Simulation summary

Within G₀W₀@r2SCAN + r2SCAN relaxation energies, Mo at an interstitial site in LiNbO3-type lithium metatantalate (remark: a lower state may be missing; less sure for a partly filled d or f shell; an unsure finite-size correction; the host's gap is unsure; the guest may have taken a host atom's site; not converged with the cell's size; not checked against measurements) is found to have a (+6/+5) thermodynamic transition level above the valence band edge of 2.33 eV.
CH3CH2CHC(ads) on CoSi(100) with Co/Si termination was studied in r2SCAN+rVV10//rev-vdW-DF2 (remark: the same calculation in rev-vdW-DF2 missed its lab check; the slab's lower magnetic state isn't used), where its formation energy (reference species: CH4(g), H2(g)) equals 3.73 eV.
Within r2SCAN-D4//ωB97X-D3(BJ), the gas-phase dissociative ionization e⁻ + MoO2Cl(OtBu) → MoOCl(OtBu)⁺ + O + 2 e⁻ (remark: not checked against measurements) is found to have a thermochemical reaction threshold ΔE(0 K) of 14.28 eV.
Within LAK, Y2Ni2In (#65) (structure optimized with r2SCAN, axes chosen so that b > a > c) is found to have a G/A (ballistic) across (111) of 0.627 ×10¹⁵ S/m².